Relaxed structures from a DFT study of the aqueous cleavage of the Si-Ge bond of Si(GeH3)3-GeH3 (a cluster model of SiGe) by NH2O⁻; 3 further explicit waters

They can include metastable forms and fragments. Learned potentials proposed many of the starting structures.

The reactants' complex (4 Ge, 20 H, 1 N, 4 O and 1 Si atoms, charge -1, singlet), relaxed in B3LYP-D4 in a continuum of water:
30
pbc="F F F"
Ge 1.933 0.714 -1.03
Si -0.337 0.336 -1.691
Ge -0.525 0.814 -4.028
Ge -0.989 -1.946 -1.393
Ge -1.791 1.838 -0.528
O -0.078 -0.613 2.118
N 0.276 0.535 2.89
O 1.979 -2.075 1.652
O 2.929 0.061 3.335
O -2.625 -0.938 2.015
H 2.755 -0.592 -1.106
H 2.598 1.743 -1.972
H 2.023 1.259 0.408
H -1.967 0.585 -4.531
H 0.414 -0.09 -4.857
H -0.149 2.284 -4.317
H -0.343 -2.805 -2.503
H -0.57 -2.534 -0.035
H -2.522 -2.076 -1.53
H -1.298 2.137 0.901
H -3.217 1.25 -0.43
H -1.887 3.183 -1.283
H 0.02 1.365 2.342
H -0.341 0.561 3.71
H 1.152 -1.48 1.814
H 2.225 -1.922 0.729
H 1.967 0.352 3.243
H 2.931 -0.744 2.782
H -1.61 -0.785 2.026
H -2.953 -0.418 1.268

The products' complex (4 Ge, 20 H, 1 N, 4 O and 1 Si atoms, charge -1, singlet), relaxed in B3LYP-D4 in a continuum of water:
30
pbc="F F F"
Ge -0.451 1.539 2.164
Si -0.732 -0.214 0.548
Ge -1.651 -1.737 2.575
Ge 0.99 -1.871 0.279
Ge 3.101 1.752 -0.368
O -0.103 0.701 -0.837
N -0.788 1.94 -1.084
O 0.53 -0.373 -3.202
O -2.245 -0.405 -0.225
O -2.155 -1.237 -2.9
H 0.239 0.969 3.433
H 0.38 2.78 1.745
H -1.818 2.083 2.66
H -2.65 -1.077 3.601
H -2.452 -3.044 2.204
H -0.578 -2.325 3.562
H 1.991 -1.691 -0.893
H 0.363 -3.279 0.097
H 1.843 -1.958 1.569
H 2.677 0.932 0.86
H 2.12 2.913 -0.594
H 4.511 2.331 -0.127
H 0.375 0.014 -2.297
H -1.381 1.772 -1.903
H 3.138 0.852 -1.613
H 1.165 -1.088 -3.049
H -0.052 2.581 -1.395
H -2.907 -0.896 0.281
H -2.232 -0.952 -1.963
H -1.227 -1.013 -3.128

An intermediate (4 Ge, 20 H, 1 N, 4 O and 1 Si atoms, charge -1, singlet), relaxed in B3LYP-D4 in a continuum of water:
30
pbc="F F F"
Ge 1.561 1.062 1.407
Si -0.102 0.498 -0.225
Ge -0.544 3.081 -0.482
Ge 0.529 0.481 -2.541
Ge -2.422 0.271 0.331
O 0.243 -1.351 -0.139
N 0.021 -1.948 1.145
O -0.865 -0.744 3.535
O 2.865 -1.889 -0.701
O -1.136 -2.834 -1.969
H 0.945 1.77 2.639
H 2.578 2.062 0.802
H 2.389 -0.134 1.949
H -0.876 3.863 0.84
H 0.624 3.958 -1.065
H -1.74 3.521 -1.403
H 1.749 1.408 -2.768
H 0.895 -0.891 -3.161
H -0.619 1.063 -3.403
H -2.889 -1.165 0.682
H -3.285 0.729 -0.872
H -2.83 1.18 1.516
H -0.655 -2.702 0.989
H 0.902 -2.411 1.392
H -0.549 -1.081 2.653
H -0.615 0.192 3.539
H 1.907 -1.691 -0.554
H 3.311 -1.427 0.024
H -0.77 -2.589 -2.831
H -0.622 -2.283 -1.328

An intermediate (4 Ge, 20 H, 1 N, 4 O and 1 Si atoms, charge -1, singlet), relaxed in B3LYP-D4 in a continuum of water:
30
pbc="F F F"
Ge 2.321 -1.789 2.091
Si 1.001 -1.173 0.195
Ge -1.32 -1.607 0.598
Ge 1.741 -2.311 -1.787
Ge -2.106 2.451 1.181
O 1.308 0.494 0.056
N 0.596 1.172 -0.996
O 1.568 2.18 2.262
O -0.753 0.086 -3.191
O -2.915 1.556 -2.126
H 2.226 -3.315 2.285
H 1.816 -1.097 3.372
H 3.801 -1.413 1.876
H -1.817 -0.905 1.877
H -1.482 -3.132 0.791
H -2.208 -1.179 -0.584
H 2.723 -1.421 -2.577
H 2.471 -3.616 -1.401
H 0.566 -2.684 -2.714
H -3.418 1.872 1.896
H -2.397 3.97 1.608
H -1.171 2.161 2.457
H 1.251 1.892 -1.316
H -0.178 1.669 -0.519
H 0.617 2.294 2.445
H 1.567 1.572 1.492
H -0.186 0.364 -2.422
H -0.842 -0.874 -3.095
H -2.575 1.784 -1.232
H -2.205 1.002 -2.521

A reactant or product on its own (3 Ge, 11 H, 1 N, 1 O and 1 Si atoms, singlet), relaxed in B3LYP-D4 in a continuum of water:
17
pbc="F F F"
N -1.046 -2.267 0.566
O 0.273 -1.67 0.498
Si 0.193 -0.046 0.028
Ge -0.774 0.157 -2.155
Ge 2.486 0.636 0.011
Ge -1.064 1.236 1.616
H -0.987 -3.085 -0.048
H -1.106 -2.64 1.519
H -2.287 -0.143 -2.152
H -0.577 1.598 -2.674
H -0.093 -0.808 -3.15
H 3.125 0.485 1.407
H 2.574 2.119 -0.405
H 3.31 -0.199 -0.993
H -0.876 2.741 1.326
H -2.574 0.925 1.551
H -0.577 0.96 3.055
